First-principles data

| Crystal | Space group | Functional | Mean distance from the Hg site to its 6 nearest neighbours [Å] |
|---|---|---|---|
| MgHg2Cl6 | C2/m | r²SCAN+D3(BJ) | 2.678 |
| Hg₄SSe₂Te | P2/m | r2SCAN | 2.892 |
| Hg3S2Se | C2/c | r2SCAN | 3.071 |
| HgPbSn₂Te₄ | P2/m | PBEsol | 3.114 |